Computed values

a-Lu$_{0.6}$Ga$_{0.4}$O$_{1.5}$ on top of 4H-SiC
functional: r2SCAN with hybrid band edges
remark: a learned potential made the glass
ΔE$_v$ (barrier for holes): 2.209 eV

cubic Th$_3$P$_4$(100)/cubic SrTiO$_3$(100) junction
functional: r2SCAN+rVV10
interfacial work of separation: 1.89 J/m^2
minimum distance across the interface d$_{min}$: 2.35 angstrom
interface dipole: -0.39 eV

YCu5 on AlN(0001)
functional: DFT-r2SCAN
interfacial energy σ: 1.54 J/m^2

Cl as an interstitial at the interface of TiSi(111) on Si(001), 1.12×10¹⁴ per cm²
functional: DFT-r2SCAN
remark: another sort of site lies lower; a lone dopant may differ; an idealized interface; this method failed its lab check
energy of an interstitial in Si away from the interface, relative to the main interface site: 3.11 eV
interfacial interstitial energy relative to the main interface site: 0.00 eV
energy of the dopant on an interfacial Si site with respect to the main interface site: -0.42 eV
energy difference ΔE (Si site in the bulk-like region of TiSi minus main interfacial site): 2.29 eV
relative energy of an interstitial in the bulk of TiSi (main interface site as zero): 4.83 eV

tetragonal ZnSnAs$_2$(101)/tetragonal ZnGeAs$_2$(101) heterostructure, fit 2
functional: r2SCAN+rVV10
remark: not checked against measurements
valence-band offset (ZnSnAs$_2$ minus ZnGeAs$_2$): 0.01 eV
conduction-band offset (ZnSnAs$_2$ minus ZnGeAs$_2$): -0.31 eV

orthorhombic PtSi(011) contact on trigonal La$_2$O$_3$(01$\bar{1}$1)
functional: r2SCAN+rVV10 with HSE06 band edges
remark: this method failed a lab check: a barrier's change between two metals on one substrate
Schottky barrier height for electrons: 2.00 eV
Schottky barrier height for holes: 3.27 eV

Fm-3m Ir(100) on P4/nmm PrOCl(001)
functional: r2SCAN+rVV10
minimum distance across the interface d$_{min}$: 2.42 angstrom
interface dipole: 0.97 eV

TiGe2 on 6H-SiC(000-1)
functional: DFT-r2SCAN
interfacial energy σ: 1.34 J/m^2